| compound | space group | system | theory | remark | surface energy [J/m2] |
|---|---|---|---|---|---|
| Ca11Al14O32 | C2 | (20-1) surface | DFT (r2SCAN) | may be polar | 1.30 |
| La2Mo2O9 | P1 | (001) surface | r2SCAN+rVV10 | - | 0.70 |
| orthorhombic Y$_2$Mo$_3$O$_{12}$ | No. 60 | (100)-oriented surface | DFT (r2SCAN) | - | 0.38 |
| rhombohedral MgCdFe$_2$Ti$_2$(PO$_4$)$_6$ | No. 146 | (10$\bar{1}$4)-oriented surface | r2SCAN+U | - | 0.68 |
| cubic ScNbRu$_2$ | No. 225 | (110)-oriented surface | DFT (r2SCAN) | - | 2.45 |
| monoclinic AgZnGaSe$_3$ | No. 8 | (100)-oriented surface | DFT (r2SCAN) | may be polar | 0.48 |
| orthorhombic Pr$_2$GeAs | No. 63 | (101)-oriented surface | DFT (r2SCAN) | - | 0.77 |
| monoclinic Ba$_2$CuO$_2$I | No. 11 | (10$\bar{2}$)-oriented surface | DFT (r2SCAN) | may be polar | 0.44 |
| tetragonal ordered Mg$_{0.2}$Hg$_{0.8}$Te | No. 119 | (100)-oriented surface | r2SCAN+rVV10 | - | 0.30 |
| monoclinic LaV$_{47}$N$_{24}$ | No. 8 | (021)-oriented surface | DFT (r2SCAN) | - | 2.45 |
| LN-type ZnSnO$_3$ | - | (11$\bar{2}$0)-oriented surface | DFT (r2SCAN) | - | 1.57 |
| triclinic ordered Hf$_{0.25}$Zr$_{0.75}$O$_2$ | No. 2 | ($\bar{1}$12)-oriented surface | DFT (r2SCAN) | - | 1.38 |
| orthorhombic Zr$_3$CuN | No. 63 | (130)-oriented surface | DFT (r2SCAN) | - | 1.83 |
| triclinic Mg$_8$Hg$_3$RuS$_{12}$ | No. 1 | (02$\bar{1}$)-oriented surface | DFT (r2SCAN) | may be polar | 0.69 |
| Nb2Ir2GeSi | P21/c | (101) surface | DFT (r2SCAN) | - | 2.08 |
| tetragonal Pb$_5$Bi$_3$ | No. 140 | (310)-oriented surface | r2SCAN+rVV10 | - | 0.44 |